1. hexagonal lanthanum(III) oxide (0001) surface (P-3m1, no. 164): r2SCAN+rVV10 E_surf 1.0 J m-2
2. Li2MgF4 (P4122): hybrid DFT (HSE06) calculated smallest direct band-gap energy Eg,dir 10.19 eV
3. Cd2OS (Pna2_1, no. 33): hybrid DFT (HSE06) calculated bandgap 1.6 eV
4. Ho3Ga4 (Immm, no. 71): r2SCAN+rVV10, for the best-conducting or the mean polarisation (remark: above a zero of ε1 at 0.88 eV that is too damped to count) lowest plasmon energy (best-conducting or mean polarization) 14.10 eV
5. Ni2CrO2(BO3) (Pbam, no. 55): r2SCAN+U volume 9 Å3/atom
6. Y4TeS2 (R-3m, no. 166): r2SCAN+rVV10 volume 25 Å3/atom
7. SrGeO4H2 (I-42d, no. 122): DFT (r2SCAN) formation energy from the elements -2.0 eV/atom
8. GaAl3 (100) surface (Pm-3m, no. 221): r2SCAN+rVV10 E_surf 1.0 J m-2
9. SrZnSbF (P4/nmm, no. 129): DFT (r2SCAN) total magnetic moment per atom 0.0 μ_B/atom
10. Sc5SbSe5 (C2/m): the Boltzmann equation for a metal (r2SCAN, scaled by Ziman's formula, with PBEsol's spin-orbit correction) r2SCAN Ziman electron-phonon resistivity at 77 K, SOC-corrected where applicable 4.82 μΩ cm
11. skutterudite iron triantimonide: Meep, on r2SCAN wire-grid polarizer extinction ratio at 248 nm 26.4 dB, optical transmission through the wire-grid polarizer (WGP) at 248 nm 54 %
12. MgZn2Te3 (Cc, no. 9): hybrid DFT (HSE06) calculated smallest direct band-gap energy Eg,dir 2.59 eV
13. Al8SbAs7 (F-43m, no. 216): AMSET without the carriers' screening of phonons (r2SCAN's bands fitted to HSE06's, with spin-orbit coupling) n-type carrier mobility at 900 K computed with AMSET 81 cm²/(V s), n-type PF_max at 900 K calculated with AMSET 27.4 μW/(cm K²), thermoelectric power from AMSET for 10¹⁹ electrons/cm³ at 900 K -310 uV/K, ZT at optimal n-type doping (T = 900 K, assumed κL) 0.78, electron drift mobility along the second-best axis at T = 900 K from AMSET 81 cm²/(V s), 1/τ_POP (electrons, pure crystal, 900 K) 58.6 per ps
14. Sr4Zn3Si5 (P63/mmc): DFT (r2SCAN) total magnetic moment per atom 0.0 μ_B/atom
15. YBi3O6 (R-3, no. 148): hybrid DFT (HSE06) calculated bandgap 3.5 eV
16. Y3Sc2Ga3O12 (Ia-3d): DFT (r2SCAN) total magnetic moment per atom 0.0 μ_B/atom
17. Sn3GeO8 (Immm, no. 71): DFT (r2SCAN) formation energy from the elements -1.8 eV/atom
18. PaV3O6 (R3, no. 146): HSE06, on the structure from r2SCAN, of the electrons alone, at long wavelengths birefringence 1.027, optical refractive index 2.860
19. InAl2N3 (Cmc2_1, no. 36): r2SCAN+rVV10 κL along a at 300 K (BTE, r2SCAN) 62.83 W m-1 K-1, component of the lattice thermal conductivity tensor along b at 300 K (DFT-r2SCAN, BTE) 67.96 W m-1 K-1, lattice contribution to the c-axis thermal conductivity at 300 K from Boltzmann transport theory at the r2SCAN level 66.16 W m-1 K-1, phonon mean free path at 50% cumulative lattice thermal conductivity at 300 K (BTE, r2SCAN) 784.6 nm, mean κ_lat at 300 K with no phonon–isotope scattering (r2SCAN phonon BTE) 65.86 W m-1 K-1, proportion of heat-carrying phonon scattering due to four-phonon interactions in an r2SCAN BTE calculation at 300 K 2.7 %
20. CaGe3Se4 (Pm, no. 6): HSEsol volume 24 Å3/atom
21. Ni2Co3O8 (C2/m, no. 12): DFT (r2SCAN) maximum on-site magnetic moment 1.41 μ_B, saturation magnetization 0.00 T, abs(P(EF)) 0.00 %, energy gain of the FM state over the most stable alternative spin configuration -10 meV per magnetic atom
22. Ti4NiC2 (Cmcm, no. 63): DFT (r2SCAN) B0 195 GPa
23. Y2ON (R-3m, no. 166): DFT (r2SCAN) crystal density 6.08 g/cm³, energy relative to competing phases 27 meV per atom, cohesive energy per atom 6.56 eV/atom, DOS at the Fermi level 0.25 per eV per atom
24. Cu2InBSe4 (I-4, no. 82): a thermal average over PBEsol's bands (fitted to HSE06's) electron conductivity effective mass 0.15 m_0